When Hf2Ga6C in No. 225 is calculated with PET-OMat-S (machine-learned potential), the heat of formation is 0.21 eV/atom. We ran r²SCAN on BaSrHf2O6 in No. 123 (shear strain of +3% between the [110] and [001] directions) (remark: doubtful: the result may have an error that comes from the set-up or the analysis) and found that its electron effective mass m* is 0.48 m_e. We ran PBE+U on CaNiMn3O8 in No. 166 and found that its highest spin moment of any atom is 3.190 Bohr magnetons. When wurtzite CdSe in No. 186 (+2.4% biaxial (0001) strain at constant perpendicular cell length) is calculated with bond-order (force field), the energy relative to the unstrained structure is 11.54 meV/atom and the half-trace of the in-plane stress tensor (compression negative) is 2.656 GPa. When ordered Cs0.25K0.75Cl in No. 221 (+1.6% biaxial (001) strain at constant perpendicular cell length) is calculated with GGA-PBE, the softest optical mode frequency at q = 0 (negative if unstable) is 35.33 1/cm. We ran GGA-PBE on ordered PtGe0.5Si0.5 in No. 51 and found that its volume per atom is 15.6 Å3/atom. When Sn2InAl3O8 in No. 8 is calculated with GGA-PBEsol, the volume per atom is 13.5 Å3/atom. We ran GGA-PBEsol on Ga6AlN3As4 in No. 160 ((0001) in-plane biaxial strain of -1%) and found that its energy relative to the unstrained structure is 2.012 meV/atom and its half-trace of the in-plane stress tensor (compression negative) is -1.827 GPa.